{"formula": "TiRu2Al", "sg": "P4/mmm", "case": "+3% uniaxial strain along [001], other dimensions held", "xc": "PBE", "average DOS within approximately ±0.2 eV of the Fermi level [states/eV per atom]": 0.648, "⟨v_F⟩ [10⁵ m/s]": 3.728, "elastic strain energy [meV atom⁻¹]": 13.44, "σ (uniaxial, tension positive) [GPa]": 9.711}
{"formula": "Cr2FeRuN", "sg": "No. 123", "xc": "PBEsol", "average DOS within approximately ±0.2 eV of the Fermi level [states/eV per atom]": 1.177}
{"formula": "Ti2PtPdSi4", "sg": "Pm", "xc": "r2SCAN+rVV10", "average DOS within approximately ±0.2 eV of the Fermi level [states/eV per atom]": 0.381}
{"formula": "Ti2TaHfSi4", "sg": "No. 47", "case": "biaxially strained by +2% in the (001) plane, cell otherwise fixed", "xc": "PBE", "average DOS within approximately ±0.2 eV of the Fermi level [states/eV per atom]": 0.596, "elastic strain energy [meV atom⁻¹]": 10.13, "mean in-plane stress σ_∥ (positive = tensile) [GPa]": 5.005}
{"formula": "Sn2Cd2S3Te", "case": "2D form, same cell size and shape as Sn2Ge2S3Te", "xc": "rev-vdW-DF2", "average DOS within approximately ±0.2 eV of the Fermi level [states/eV per atom]": 0.136}
{"formula": "CoGe", "sg": "No. 221", "xc": "r2SCAN+rVV10", "average DOS within approximately ±0.2 eV of the Fermi level [states/eV per atom]": 0.245, "⟨v_F⟩ [10⁵ m/s]": 7.830, "spin polarization near E_F [%]": 31.59, "maximum spin magnetic moment on a single atom [μ_B]": 0.975}
{"formula": "RuBC", "sg": "No. 186", "xc": "PBEsol", "average DOS within approximately ±0.2 eV of the Fermi level [states/eV per atom]": 0.573}
{"formula": "HfTi4N5", "sg": "No. 71", "case": "sheared by +1.2% between the [010] and [001] axes", "xc": "PBE", "average DOS within approximately ±0.2 eV of the Fermi level [states/eV per atom]": 0.420, "elastic strain energy [meV atom⁻¹]": 0.684, "shear stress τ [GPa]": 1.809}